* PbSnI6 in R3: HSE06@PBE computed band gap 1.32 eV